First-principles data

compound; space group; system; functional; result
monoclinic Cu4NiZn; C2, #5; -; r2SCAN; "density 9.10 g/cm³; energy above competing phases 29 meV/atom; cohesive energy 3.67 eV/atom; states at Fermi level 0.36 per eV per atom"
sylvanite (AgAuTe4); -; (010) surface plane; r²SCAN+rVV10; ionization energy 4.70 eV
hexagonal AuC2Ta4; P63/mmc, #194; -; PBEsol; volume 14.1 Å³ per atom
orthorhombic AgCaFS; Pcca, #54; -; HSE06; computed band gap 3.26 eV